Relaxed structures from a DFT study of interstitial C near the interface of Al2O3 on 4H-SiC(0001)

They can include metastable forms and reference structures, such as a clean host or a free molecule. Learned potentials proposed many of the starting structures, and made any amorphous part.

A periodic cell (Al50C76H4O81Si75, charge +2), relaxed in r2SCAN:
286
Lattice="11.0974 0 0 -0.4268 11.0892 0 0.2194 0.2714 24.2736" pbc="T T T"
C 8.173 0.78 0.12
C 10.321 3.063 0.221
C 7.31 3.73 0.21
C 4.275 4.422 0.174
C 6.484 6.639 0.22
C 0.436 8.189 0.207
C 5.584 9.612 0.178
C 0.054 0.072 0.293
C 5.169 1.5 0.314
C 3.428 7.495 0.275
C 8.674 8.894 0.253
C 2.584 10.458 0.287
C 2.204 2.319 0.386
C 1.289 5.218 0.378
C 9.457 5.961 0.423
Si 6.48 0.249 0.8
Si 8.602 2.504 0.787
Si 5.603 3.254 0.836
Si 4.737 6.173 0.759
Si 6.888 8.384 0.785
Si 8.996 10.665 0.848
Si 0.451 1.823 0.885
Si 7.728 5.432 0.898
Si 1.702 6.998 0.864
Si 3.921 9.19 0.897
Si 0.869 9.879 0.882
Si 3.487 1.056 0.982
Si 2.633 4.039 1.006
Si 9.911 7.681 0.983
Si 10.701 4.723 1.05
C 6.467 0.284 2.725
C 8.598 2.508 2.726
C 5.601 3.256 2.748
C 4.735 6.212 2.705
C 6.905 8.425 2.712
C 3.471 1.046 2.827
C 0.487 1.789 2.782
C 7.731 5.457 2.789
C 1.75 6.953 2.775
C 9.88 7.692 2.841
C 3.889 9.19 2.775
C 0.912 9.912 2.776
C 9.02 10.653 2.753
C 2.617 4.012 2.852
C 10.716 4.727 2.884
Si 1.754 0.545 3.413
Si 9.866 1.289 3.389
Si 6.89 2.017 3.358
Si 3.913 2.776 3.431
Si 8.994 4.221 3.428
Si 6.017 4.983 3.382
Si 3.047 5.747 3.411
Si 8.159 7.19 3.399
Si 5.185 7.934 3.351
Si 2.184 8.678 3.403
Si 10.297 9.428 3.411
Si 7.314 10.149 3.37
Si 4.342 10.898 3.406
Si 0.909 3.498 3.458
Si 0.06 6.465 3.454
C 1.762 0.547 5.307
C 9.87 1.292 5.298
C 6.883 2.023 5.275
C 3.906 2.769 5.32
C 0.914 3.5 5.338
C 9.008 4.236 5.322
C 6.022 4.987 5.29
C 3.048 5.733 5.312
C 0.06 6.462 5.335
C 8.16 7.2 5.302
C 5.179 7.939 5.273
C 2.187 8.678 5.302
C 10.299 9.43 5.306
C 7.311 10.153 5.282
C 4.328 10.898 5.3
Si 6.461 0.3 5.902
Si 3.472 1.041 5.921
Si 0.483 1.774 5.932
Si 8.58 2.513 5.922
Si 5.616 3.262 5.917
Si 2.625 4.002 5.934
Si 10.723 4.732 5.939
Si 7.73 5.476 5.917
Si 4.755 6.22 5.918
Si 1.767 6.956 5.935
Si 9.871 7.701 5.917
Si 6.882 8.432 5.904
Si 3.896 9.171 5.906
Si 0.911 9.912 5.924
Si 9.015 10.658 5.911
C 6.453 0.302 7.8
C 3.472 1.046 7.815
C 0.488 1.773 7.824
C 8.576 2.516 7.821
C 5.621 3.269 7.817
C 2.626 3.999 7.828
C 10.726 4.731 7.827
C 7.743 5.485 7.818
C 4.757 6.221 7.827
C 1.768 6.947 7.824
C 9.876 7.703 7.807
C 6.881 8.435 7.821
C 3.886 9.172 7.811
C 0.913 9.906 7.817
C 9.013 10.661 7.812
Si 8.147 0.792 8.442
Si 5.181 1.544 8.428
Si 2.197 2.276 8.45
Si 10.29 2.995 8.43
Si 4.334 4.489 8.444
Si 9.453 5.981 8.435
Si 6.465 6.699 8.437
Si 3.467 7.447 8.446
Si 0.49 8.178 8.44
Si 8.604 8.936 8.413
Si 5.585 9.674 8.407
Si 2.611 10.419 8.445
Si 10.731 11.135 8.437
Si 7.322 3.774 8.461
Si 1.341 5.221 8.452
C 5.184 1.559 10.312
C 10.275 2.978 10.311
C 9.475 5.995 10.312
C 0.498 8.168 10.335
C 8.607 8.941 10.336
C 5.565 9.669 10.331
C 10.728 11.119 10.333
C 8.121 0.784 10.355
C 2.202 2.282 10.373
C 7.336 3.808 10.395
C 4.339 4.487 10.351
C 1.343 5.205 10.361
C 6.479 6.702 10.395
C 3.458 7.442 10.352
C 2.609 10.434 10.36
Si 6.888 8.462 10.729
Si 0.476 1.767 10.914
Si 8.567 2.51 10.915
Si 5.636 3.272 10.942
Si 10.713 4.709 10.919
Si 3.846 9.166 10.945
Si 9.008 10.677 10.931
Si 6.402 0.305 10.978
Si 3.493 1.075 10.969
Si 2.628 4.004 10.963
Si 4.741 6.212 10.954
Si 1.753 6.917 10.971
Si 9.901 7.695 10.952
Si 0.907 9.886 10.953
Si 7.833 5.536 11.055
H 0.468 1.725 12.395
H 4.731 6.203 12.448
O 10.611 4.623 12.499
O 6.17 0.226 12.602
O 8.459 2.458 12.592
O 5.639 3.203 12.62
O 2.782 4.027 12.648
O 1.828 6.875 12.637
O 9.852 7.837 12.608
O 3.748 9.247 12.6
O 0.872 9.688 12.601
O 9.04 10.702 12.577
O 3.649 1.168 12.652
O 8.076 5.716 12.695
C 6.584 8.429 12.689
Al 4.204 10.832 13.484
Al 4.021 2.917 13.582
Al 9.393 4.149 13.666
O 6.077 8.244 13.673
Al 2.007 8.483 13.694
Al 10.216 9.454 13.677
Al 9.573 1.092 13.769
Al 6.928 2.424 13.808
Al 8.853 6.939 13.927
Al 2.528 5.428 13.953
O 10.318 2.684 14.213
O 10.483 11.147 14.405
O 7.956 1.05 14.614
O 7.799 3.833 14.637
O 8.828 8.699 14.609
O 2.72 10.154 14.591
O 5.176 1.995 14.66
O 9.892 5.657 14.746
O 2.876 7.09 14.736
O 3.926 4.405 14.755
O 0.489 8.782 14.787
O 2.058 1.699 14.881
Al 1.102 11.073 14.897
O 1.236 4.571 14.998
Al 0.735 2.818 15.1
O 5.145 10.486 15.133
O 7.609 6.743 15.3
Al 6.673 11.202 15.793
Al 7.641 5.086 15.88
Al 0.101 5.567 15.985
Al 3.833 9.625 16.086
Al 8.133 8.352 16.242
Al 4.731 1.391 16.254
Al 4.385 4.393 16.454
Al 2.846 7.18 16.502
O 0.984 6.92 16.647
Al 0.378 8.639 16.63
O 0.581 10.689 16.623
O 10.979 2.391 16.651
O 6.209 4.355 16.806
O 4.547 8.006 16.822
O 2.325 8.902 16.848
O 6.392 1.374 16.909
O 7.38 9.993 16.851
O 3.466 11.136 17.019
O 8.991 5.098 17.137
O 4.047 2.777 17.156
O 9.697 8.417 17.163
O 3.245 5.548 17.282
Al 0.232 0.951 17.599
O 0.338 4.729 17.632
O 7.296 7.412 17.714
Al 6.824 2.876 17.794
Al 10.062 3.567 17.756
Al 1.925 10.455 17.867
O 8.531 2.682 18.101
Al 5.637 7.782 18.225
Al 8.718 6.482 18.302
O 1.85 1.099 18.387
Al 1.867 5.182 18.431
O 9.629 11.221 18.527
Al 3.275 2.117 18.608
O 0.588 9.078 18.609
Al 7.154 10.311 18.669
O 5.561 9.497 18.865
Al 9.912 9.064 19.01
O 10.651 2.594 19.219
O 2.371 3.564 19.204
Al 9.148 1.465 19.408
O 6.137 3.464 19.391
O 9.861 7.221 19.414
O 2.709 10.004 19.35
O 7.393 0.818 19.501
O 4.61 1.193 19.482
O 5.378 6.462 19.519
O 8.186 9.267 19.596
O 8.182 5.459 19.666
O 1.694 6.451 19.685
Al 4.325 10.468 19.68
Al 1.794 8.421 19.834
Al 6.512 5.132 19.939
Al 1.012 2.839 20.127
Al 5.861 2.078 20.517
O 3.4 8.136 20.596
Al 9.451 6.261 20.905
O 10.201 9.701 20.923
O 1.513 1.362 21.039
Al 4.434 6.893 21.073
O 9.617 1.166 21.2
O 0.676 4.189 21.181
Al 1.511 5.819 21.436
Al 8.517 9.168 21.401
O 4.524 10.332 21.44
Al 11.15 0.256 21.49
O 1.369 9.08 21.515
O 4.395 2.558 21.616
O 3.423 5.471 21.598
O 11.026 6.834 21.738
O 8.288 7.371 21.674
O 7.192 2.327 21.795
O 6.485 5.15 21.764
O 5.743 7.879 21.856
O 9.254 4.675 21.997
Al 3.03 9.33 22.041
O 7.278 10.355 21.953
Al 2.958 1.432 22.146
Al 8.261 0.935 22.383
Al 7.666 3.948 22.52
Al 0.005 8.503 22.537
Al 5.763 9.597 22.488
Al 3.91 4.068 22.628
Al 6.901 6.782 22.567
Al 10.848 4.198 22.735
O 2.755 10.952 23.035
O 0.394 0.343 23.14
O 3.523 8.03 23.117
O 9.369 9.124 23.105
O 2.581 2.817 23.182
O 1.238 5.248 23.221
H 5.361 1.76 23.494
H 9.727 6.28 23.608

A periodic cell (Al50C76H4O81Si75, charge +2), relaxed in r2SCAN:
286
Lattice="11.0974 0 0 -0.4268 11.0892 0 0.2194 0.2714 24.2736" pbc="T T T"
C 8.167 0.788 0.126
C 10.312 3.07 0.222
C 7.305 3.74 0.218
C 4.272 4.431 0.177
C 6.479 6.651 0.221
C 0.429 8.195 0.217
C 8.67 8.904 0.237
C 5.574 9.624 0.179
C 0.046 0.077 0.296
C 5.165 1.51 0.322
C 3.414 7.503 0.282
C 2.578 10.466 0.3
C 2.201 2.326 0.384
C 1.278 5.225 0.374
C 9.449 5.971 0.429
Si 6.475 0.258 0.807
Si 8.594 2.512 0.794
Si 5.599 3.263 0.845
Si 4.732 6.182 0.763
Si 6.883 8.396 0.784
Si 0.446 1.83 0.882
Si 7.72 5.443 0.904
Si 1.694 7.002 0.875
Si 3.914 9.197 0.905
Si 0.863 9.888 0.892
Si 8.989 10.671 0.85
Si 3.483 1.064 0.989
Si 2.627 4.047 1.002
Si 9.9 7.692 0.988
Si 10.693 4.73 1.053
C 6.464 0.29 2.733
C 8.593 2.515 2.734
C 4.733 6.219 2.711
C 6.901 8.433 2.716
C 3.469 1.053 2.835
C 0.484 1.796 2.782
C 5.598 3.264 2.757
C 7.726 5.466 2.796
C 1.745 6.959 2.784
C 9.873 7.701 2.846
C 3.887 9.196 2.783
C 0.908 9.917 2.785
C 9.015 10.658 2.757
C 2.613 4.02 2.852
C 10.711 4.734 2.888
Si 1.752 0.552 3.418
Si 9.863 1.295 3.393
Si 6.886 2.022 3.369
Si 3.909 2.784 3.437
Si 8.989 4.229 3.436
Si 6.014 4.99 3.392
Si 3.047 5.753 3.419
Si 8.153 7.198 3.409
Si 5.183 7.94 3.36
Si 2.184 8.684 3.413
Si 10.293 9.435 3.419
Si 7.311 10.155 3.379
Si 4.34 10.904 3.416
Si 0.906 3.505 3.46
Si 0.055 6.472 3.461
C 1.762 0.553 5.312
C 9.87 1.297 5.303
C 6.881 2.026 5.287
C 3.905 2.774 5.326
C 0.915 3.507 5.341
C 9.005 4.244 5.333
C 6.022 4.992 5.302
C 3.053 5.739 5.322
C 0.059 6.469 5.342
C 8.158 7.206 5.312
C 5.181 7.943 5.285
C 2.192 8.684 5.312
C 10.299 9.436 5.314
C 7.31 10.157 5.293
C 4.329 10.902 5.311
Si 6.461 0.302 5.92
Si 3.473 1.046 5.928
Si 0.484 1.781 5.934
Si 8.579 2.518 5.929
Si 5.614 3.266 5.927
Si 2.627 4.008 5.942
Si 10.723 4.739 5.943
Si 7.726 5.485 5.935
Si 4.761 6.227 5.938
Si 1.771 6.96 5.942
Si 9.869 7.707 5.926
Si 6.882 8.437 5.924
Si 3.903 9.175 5.924
Si 0.914 9.916 5.928
Si 9.013 10.662 5.921
C 6.454 0.3 7.823
C 3.475 1.049 7.823
C 0.492 1.78 7.824
C 8.577 2.52 7.828
C 5.619 3.272 7.827
C 2.633 4.005 7.836
C 10.73 4.737 7.832
C 7.739 5.494 7.84
C 1.775 6.95 7.83
C 9.874 7.709 7.816
C 6.884 8.44 7.839
C 3.901 9.175 7.833
C 0.921 9.909 7.821
C 9.014 10.663 7.824
C 4.77 6.228 7.852
Si 5.184 1.547 8.441
Si 10.293 3.001 8.429
Si 9.456 5.984 8.441
Si 0.492 8.177 8.435
Si 8.596 8.936 8.438
Si 2.624 10.419 8.449
Si 10.736 11.14 8.428
Si 8.147 0.796 8.453
Si 2.202 2.282 8.453
Si 7.318 3.775 8.465
Si 4.34 4.498 8.464
Si 1.347 5.225 8.457
Si 6.475 6.723 8.492
Si 3.475 7.449 8.463
Si 5.604 9.668 8.461
C 5.183 1.56 10.326
C 10.28 2.983 10.307
C 9.479 5.994 10.321
C 0.503 8.162 10.329
C 10.743 11.125 10.322
C 8.124 0.788 10.376
C 2.206 2.289 10.378
C 7.328 3.799 10.393
C 4.347 4.496 10.376
C 1.351 5.207 10.364
C 3.467 7.44 10.368
C 8.606 8.943 10.357
C 5.593 9.658 10.398
C 2.627 10.429 10.365
C 6.497 6.737 10.473
Si 0.482 1.774 10.906
Si 8.574 2.518 10.913
Si 10.727 4.71 10.922
Si 9.903 7.699 10.941
Si 0.924 9.882 10.908
Si 9.024 10.679 10.903
Si 6.396 0.307 11.008
Si 3.491 1.078 10.97
Si 5.63 3.271 10.97
Si 2.636 4.009 10.98
Si 7.828 5.513 11.033
Si 4.755 6.223 10.999
Si 1.762 6.915 10.973
Si 6.912 8.485 10.953
Si 3.867 9.154 10.967
H 0.458 1.724 12.387
O 10.636 4.615 12.503
H 4.708 6.216 12.494
O 6.138 0.269 12.636
O 8.489 2.494 12.594
O 5.622 3.194 12.645
O 1.819 6.873 12.641
O 9.859 7.834 12.623
O 3.727 9.219 12.623
O 0.874 9.666 12.56
O 9.101 10.702 12.563
O 3.618 1.157 12.658
O 2.769 4.026 12.666
O 8.113 5.578 12.682
O 7.136 8.578 12.777
Al 10.381 9.514 13.53
Al 4.13 10.814 13.451
Al 3.984 2.898 13.641
Al 9.357 4.106 13.61
Al 9.609 1.129 13.748
Al 1.985 8.466 13.704
Al 8.842 6.813 13.799
C 7.447 9.248 13.824
Al 6.893 2.41 13.855
Al 2.523 5.442 13.958
O 10.332 2.698 14.211
O 8.572 8.815 14.444
O 10.542 11.16 14.356
O 7.979 1.034 14.568
O 2.607 10.162 14.572
O 5.191 2.002 14.702
O 7.791 3.816 14.655
O 9.861 5.636 14.723
O 0.371 8.683 14.747
O 2.086 1.818 14.837
O 3.912 4.42 14.769
O 2.849 7.109 14.75
Al 1.134 11.216 14.934
O 1.217 4.628 15.012
O 5.017 10.436 15.048
Al 0.735 2.893 15.095
O 7.65 6.783 15.248
Al 6.755 10.695 15.17
Al 7.647 5.092 15.868
Al 0.05 5.589 15.999
Al 3.771 9.622 16.075
Al 4.879 1.361 16.322
Al 8.03 8.271 16.328
Al 4.385 4.386 16.466
Al 2.807 7.176 16.516
O 10.983 2.417 16.63
Al 0.342 8.648 16.599
O 0.564 10.752 16.606
O 0.944 6.93 16.665
O 7.267 9.893 16.693
O 6.218 4.4 16.812
O 4.497 8.013 16.842
O 2.264 8.913 16.812
O 6.445 1.379 17.039
O 3.457 11.138 16.994
O 4.058 2.769 17.148
O 9.006 5.132 17.116
O 9.645 8.445 17.054
O 3.227 5.547 17.288
Al 0.216 1.013 17.647
O 0.327 4.737 17.652
O 7.241 7.343 17.715
Al 6.839 2.893 17.812
Al 10.081 3.565 17.763
Al 1.902 10.472 17.845
O 8.549 2.763 18.199
Al 5.591 7.806 18.248
Al 8.683 6.449 18.327
O 1.859 1.101 18.394
Al 1.863 5.176 18.441
Al 7.07 10.427 18.517
O 9.558 11.224 18.463
Al 3.286 2.125 18.595
O 0.525 9.107 18.573
O 5.521 9.54 18.822
Al 9.839 9.152 18.964
O 10.725 2.501 19.165
O 2.377 3.566 19.212
O 2.686 9.967 19.312
Al 9.13 1.47 19.425
O 6.114 3.49 19.401
O 9.794 7.281 19.387
O 7.364 0.861 19.541
O 4.583 1.192 19.497
O 5.346 6.495 19.548
O 8.092 9.342 19.491
O 8.161 5.455 19.687
O 1.654 6.452 19.679
Al 4.285 10.477 19.671
Al 1.722 8.441 19.832
Al 6.477 5.148 19.957
Al 1.033 2.826 20.139
Al 5.893 2.065 20.492
O 3.306 8.122 20.639
O 10.125 9.755 20.842
Al 9.428 6.305 20.901
O 1.526 1.356 21.056
Al 4.389 6.913 21.103
O 9.625 1.198 21.202
O 0.646 4.184 21.171
Al 8.461 9.208 21.322
Al 1.494 5.818 21.429
O 4.477 10.321 21.431
Al 11.152 0.251 21.49
O 1.296 9.163 21.512
O 4.416 2.557 21.625
O 3.402 5.465 21.602
O 8.24 7.415 21.629
O 11.011 6.865 21.716
O 7.2 2.353 21.802
O 6.466 5.175 21.779
O 5.701 7.902 21.873
O 7.251 10.384 21.944
O 9.239 4.718 22.007
Al 2.986 1.438 22.146
Al 2.977 9.336 22.055
Al 8.261 0.957 22.386
Al 7.654 3.973 22.527
Al 5.736 9.626 22.485
Al 3.922 4.067 22.627
Al 6.881 6.813 22.564
Al -0.018 8.507 22.565
Al 10.826 4.206 22.734
O 0.361 0.323 23.144
O 3.474 8.026 23.125
O 9.354 9.126 23.077
O 2.745 10.959 23.052
O 2.587 2.823 23.18
O 1.207 5.266 23.214
H 5.362 1.773 23.502
H 9.716 6.286 23.614

A periodic cell (Al50C76H4O81Si75, charge +1, net moment 1 μB), relaxed in r2SCAN:
286
Lattice="11.0974 0 0 -0.4268 11.0892 0 0.2194 0.2714 24.2736" pbc="T T T"
C 8.161 0.778 0.123
C 10.306 3.061 0.209
C 7.298 3.731 0.212
C 4.265 4.421 0.173
C 6.47 6.64 0.221
C 0.42 8.189 0.209
C 8.659 8.893 0.244
C 5.566 9.612 0.181
C 0.039 0.066 0.297
C 5.156 1.497 0.317
C 3.406 7.492 0.281
C 2.57 10.455 0.3
C 2.198 2.316 0.374
C 1.273 5.215 0.372
C 9.44 5.96 0.423
Si 6.467 0.246 0.803
Si 8.587 2.501 0.787
Si 5.59 3.252 0.837
Si 4.722 6.171 0.759
Si 6.873 8.383 0.787
Si 0.44 1.82 0.873
Si 7.711 5.431 0.901
Si 1.683 6.994 0.869
Si 3.905 9.185 0.904
Si 0.854 9.876 0.892
Si 8.98 10.66 0.851
Si 3.473 1.052 0.987
Si 2.62 4.035 0.998
Si 10.685 4.718 1.046
Si 9.893 7.68 0.981
C 6.448 0.273 2.727
C 8.579 2.499 2.726
C 5.582 3.247 2.749
C 4.715 6.202 2.707
C 6.885 8.415 2.715
C 3.452 1.036 2.831
C 0.47 1.779 2.774
C 2.597 4.002 2.847
C 7.711 5.449 2.791
C 1.727 6.942 2.779
C 9.858 7.683 2.84
C 3.87 9.178 2.781
C 0.892 9.9 2.783
C 8.999 10.641 2.755
C 10.696 4.717 2.88
Si 1.734 0.534 3.416
Si 9.847 1.277 3.389
Si 6.87 2.005 3.362
Si 3.892 2.766 3.433
Si 8.974 4.211 3.43
Si 5.996 4.972 3.386
Si 3.026 5.736 3.415
Si 8.138 7.18 3.405
Si 5.165 7.922 3.359
Si 2.164 8.666 3.411
Si 10.275 9.416 3.417
Si 7.293 10.137 3.377
Si 4.323 10.886 3.413
Si 0.889 3.487 3.456
Si 0.037 6.454 3.458
C 1.737 0.529 5.309
C 9.847 1.273 5.296
C 6.858 2.003 5.276
C 3.879 2.751 5.319
C 0.889 3.484 5.336
C 8.984 4.219 5.322
C 5.998 4.969 5.293
C 3.023 5.716 5.315
C 0.033 6.447 5.338
C 8.136 7.183 5.305
C 5.156 7.92 5.279
C 2.164 8.66 5.307
C 10.274 9.412 5.309
C 7.286 10.134 5.286
C 4.303 10.88 5.305
Si 6.436 0.279 5.913
Si 3.447 1.023 5.927
Si 0.459 1.756 5.934
Si 8.556 2.493 5.921
Si 5.588 3.241 5.92
Si 2.599 3.984 5.939
Si 10.697 4.716 5.943
Si 7.705 5.458 5.926
Si 4.73 6.2 5.929
Si 1.741 6.939 5.944
Si 9.844 7.684 5.928
Si 6.857 8.412 5.919
Si 3.874 9.151 5.918
Si 0.885 9.891 5.93
Si 8.989 10.637 5.92
C 6.424 0.272 7.808
C 3.442 1.02 7.816
C 0.461 1.751 7.821
C 8.548 2.49 7.813
C 5.586 3.239 7.813
C 2.598 3.975 7.83
C 10.698 4.713 7.83
C 7.714 5.457 7.823
C 4.728 6.193 7.833
C 1.735 6.927 7.833
C 9.842 7.684 7.815
C 6.853 8.408 7.825
C 3.862 9.146 7.818
C 0.883 9.879 7.821
C 8.984 10.634 7.817
Si 8.118 0.766 8.444
Si 5.152 1.514 8.437
Si 10.26 2.975 8.424
Si 9.424 5.964 8.445
Si 8.563 8.909 8.441
Si 5.564 9.638 8.44
Si 2.583 10.39 8.45
Si 10.703 11.111 8.437
Si 2.17 2.252 8.457
Si 7.283 3.736 8.453
Si 4.305 4.459 8.459
Si 1.316 5.198 8.459
Si 6.436 6.676 8.458
Si 3.439 7.421 8.457
Si 0.451 8.153 8.458
C 5.149 1.518 10.316
C 10.244 2.959 10.296
C 9.439 5.979 10.331
C 10.701 11.096 10.326
C 8.093 0.758 10.355
C 2.171 2.253 10.381
C 7.285 3.745 10.37
C 4.304 4.444 10.365
C 1.317 5.18 10.361
C 6.447 6.657 10.391
C 3.424 7.407 10.358
C 0.45 8.139 10.364
C 8.561 8.917 10.357
C 5.542 9.622 10.351
C 2.574 10.397 10.352
Si 0.442 1.746 10.903
Si 8.539 2.483 10.906
Si 10.691 4.687 10.915
Si 6.85 8.412 10.888
Si 8.982 10.655 10.923
Si 6.373 0.26 10.977
Si 3.462 1.032 10.972
Si 5.588 3.221 10.989
Si 2.595 3.974 10.991
Si 7.778 5.452 10.988
Si 4.711 6.172 10.963
Si 1.719 6.89 10.982
Si 9.841 7.697 10.997
Si 3.821 9.131 10.953
Si 0.876 9.863 10.963
H 0.411 1.72 12.383
O 10.614 4.594 12.493
H 4.673 6.144 12.452
O 6.162 0.206 12.599
O 3.611 1.094 12.649
O 8.473 2.481 12.584
O 8.051 5.466 12.639
O 1.767 6.858 12.646
O 3.663 9.222 12.594
O 0.824 9.672 12.607
O 9.055 10.743 12.566
O 5.582 3.135 12.655
O 2.71 3.996 12.675
O 9.72 7.882 12.701
C 6.836 8.031 12.815
O 5.914 8.06 13.545
Al 4.211 10.763 13.469
Al 9.309 4.104 13.586
Al 9.576 1.161 13.732
Al 3.824 2.781 13.713
Al 8.654 6.8 13.715
Al 1.914 8.492 13.695
Al 10.1 9.568 13.736
Al 6.842 2.378 13.878
Al 2.482 5.438 13.966
O 10.291 2.725 14.229
O 10.976 0.169 14.356
O 7.952 1.016 14.553
O 2.685 10.189 14.588
O 2.122 1.878 14.732
O 5.14 1.906 14.695
O 7.747 3.806 14.666
O 9.747 5.613 14.678
O 2.818 7.115 14.735
O 8.42 9.368 14.742
O 3.867 4.386 14.783
O 0.321 8.754 14.791
Al 1.161 11.225 14.859
O 1.15 4.657 15.012
O 5.232 10.281 14.991
Al 0.717 2.911 15.064
Al 7.038 10.554 15.193
O 7.704 6.87 15.261
Al 7.749 5.155 15.831
Al -0.049 5.605 16.012
Al 3.898 9.594 16.032
Al 8.087 8.395 16.283
Al 4.968 1.391 16.367
Al 4.425 4.422 16.455
Al 2.808 7.185 16.497
O 11.042 2.425 16.634
O 0.926 6.933 16.648
Al 0.365 8.658 16.627
O 0.648 10.806 16.578
O 6.277 4.498 16.817
O 4.533 7.994 16.838
O 2.316 8.922 16.795
O 7.247 9.956 16.873
O 3.598 11.109 16.974
O 6.508 1.518 17.074
O 9.137 5.205 17.086
O 9.669 8.419 17.128
O 4.104 2.803 17.154
O 3.254 5.57 17.286
Al 0.301 1.023 17.651
O 0.386 4.742 17.685
O 7.289 7.392 17.703
Al 6.911 3.014 17.805
Al 10.165 3.57 17.788
Al 2.006 10.498 17.783
O 8.615 2.823 18.239
Al 5.64 7.811 18.226
Al 8.766 6.563 18.288
O 1.959 1.126 18.369
Al 1.91 5.195 18.447
O 9.665 11.224 18.506
Al 3.355 2.169 18.61
O 0.561 9.122 18.56
Al 7.066 10.41 18.607
O 5.535 9.508 18.909
Al 9.881 9.191 18.985
O 10.799 2.484 19.166
O 2.438 3.591 19.242
O 2.704 9.995 19.299
Al 9.181 1.475 19.419
O 6.168 3.527 19.408
O 9.85 7.329 19.431
O 4.634 1.199 19.5
O 5.379 6.505 19.537
O 8.141 9.367 19.549
O 7.41 0.874 19.572
O 8.213 5.514 19.635
O 1.688 6.472 19.687
Al 4.298 10.477 19.69
Al 1.758 8.462 19.81
Al 6.538 5.19 19.936
Al 1.09 2.838 20.146
Al 5.954 2.076 20.465
O 3.347 8.149 20.623
Al 9.444 6.318 20.891
O 10.168 9.751 20.899
O 1.56 1.357 21.059
Al 4.412 6.918 21.07
O 9.651 1.212 21.208
O 0.665 4.193 21.166
Al 1.505 5.835 21.431
Al 8.485 9.209 21.352
Al 11.178 0.271 21.49
O 1.329 9.146 21.501
O 4.482 10.344 21.455
O 4.442 2.566 21.616
O 3.419 5.48 21.6
O 8.254 7.413 21.643
O 11.023 6.86 21.737
O 7.222 2.359 21.807
O 6.501 5.189 21.762
O 5.709 7.906 21.877
O 9.25 4.715 21.992
O 7.262 10.387 21.957
Al 3.03 1.431 22.139
Al 2.995 9.331 22.056
Al 8.276 0.961 22.38
Al 7.666 3.979 22.52
Al -0.015 8.53 22.539
Al 5.746 9.628 22.487
Al 3.929 4.069 22.614
Al 6.888 6.816 22.564
Al 10.833 4.207 22.721
O 0.359 0.299 23.147
O 3.47 8.02 23.127
O 9.346 9.122 23.092
O 2.74 10.952 23.056
O 2.603 2.81 23.173
O 1.221 5.248 23.213
H 5.356 1.761 23.496
H 9.708 6.278 23.609
